Calculated properties

Compound	Space group	Case	Method	Strain perpendicular to the (0001) plane [%]
TiMnO3	R3c	-1.6% biaxial strain in the (0001) plane	r²SCAN	1.545
TiPt2SSe5	P3m1	ε_biax = +1% in the (0001) plane	r²SCAN+D3(BJ)	-1.574
Bi5SbS4Te5	P3m1	-1% biaxial strain in the (0001) plane	HSE06+D3	1.065
PbSiP2	P3m1	ε_biax = -1.5% in the (0001) plane	rev-vdW-DF2	0.409
Hg5ZnSe5Te	P3	ε_biax = +1% in the (0001) plane	r²SCAN	-0.800
UCoGa	P-62m	ε_biax = +2.4% in the (0001) plane	GGA-PBEsol	-2.309
MgLa2ZrO6	R-3	+1% biaxial strain in the (0001) plane	HSE	-0.616
ordered Sc2Cd0.5Zn0.5Cu	R-3m	ε_biax = -0.75% in the (0001) plane	r²SCAN	0.456